DFT results

Q: What does PBEsol on HSE06 geometries give for the P-vacancy pair (P(Si)–V(Si)) in low quartz (silica) (charge state 0, total spin 1/2, approximate point group C1)?
A: The total spin population on the O atoms is 0.99 electrons, the total spin population on the P atoms is 0.00 electrons and the total spin population on the Si atoms is 0.01 electrons.